{"formula": "Sc2Ca2Sb2P", "sg": "#139", "xc": "r²SCAN+rVV10", "principal EFG component Vzz at the P site [×10²¹ V/m²]": 3.22, "EFG asymmetry parameter η at the P site": 0.00}